Simulation summary

Q: What does TM give for tetragonal BiBrO₂Sn in I4mm?
A: The hole mass (harmonic mean over directions) is 1.173 m_e.

Task: estimate the GGA-PBEsol result for monoclinic AuC₄CsN₄Rb₂ in Cc (remark: doubtful: the cell isn't fully relaxed).
Answer: hole mass (harmonic mean over directions) 6.923 m_e, shear modulus (Hill average) 4.81 GPa, Young's modulus (Hill average) 13.04 GPa, highest zone-centre vibration of the computed cell 2093 cm⁻¹, energy of mixing from Cs3AuC4N4 and Rb3AuC4N4 in the R3c structure 1.273 meV/atom and Poisson's ratio (Hill average) 0.356

Q: What does r2SCAN+SOC give for KRbLaSbSe4 in P2/m (remark: doubtful)?
A: The hole mass (harmonic mean over directions) is 0.780 m_e.

Q: What does GGA-PBEsol give for rhombohedral Ba₃La₄S₉ in R3 (remark: doubtful)?
A: The hole mass (harmonic mean over directions) is 1.068 m_e.

Q: What does rev-vdW-DF2 give for monoclinic HfS₄Sn in C2/c?
A: The hole mass (harmonic mean over directions) is 0.527 m_e.

Task: estimate the r2SCAN+SOC result for hexagonal CdCl₃Rb in P6₃/mmc.
Answer: hole mass (harmonic mean over directions) 1.308 m_e

Task: estimate the WC result for rhombohedral Al₂RhS₆Sc in R3̄.
Answer: hole mass (harmonic mean over directions) 1.431 m_e and energy of mixing from RhAl3S6 and RhSc3S6 in the R-3 structure 26.49 meV/atom

Task: estimate the GFN1-xTB (tight binding) result for orthorhombic ordered Sn₀.₂Si₀.₈C in Imm2 (remark: doubtful).
Answer: hole mass (harmonic mean over directions) 0.859 m_e